Computed values

At the DFT (r2SCAN) level, gamma-ZrH (space group P42/mmc) shows a theoretical density of 5.84 g/cm^3, a decomposition energy ΔEd (compound minus competing phases) of -11 meV atom⁻¹, a cohesive energy of the solid of 4.50 eV per atom and an electronic density of states at the Fermi level N(EF) of 0.43 per eV per atom.